First-principles data

Formula; Case; Theory; WBI(Hf–O_leaving); Intrinsic atomic orbital (IAO) charge on the Hf center [e]; IAO partial charge of the leaving oxygen atom [e]; WBI of the newly formed Hf–F bond
intermediate IM2 in the attack of HF on Hf(OH)3-OHf(OH)3 (a molecular model of HfO2) leading to Hf–O cleavage in water; "no further explicit waters, etchant at 1 mol/L, a path on which the metal first binds the new group; at this point: with the bond whole and a new group other than water on the metal"; ωB97M-V/SMD//B3LYP-D4; 0.39; 1.83; -0.80; 0.68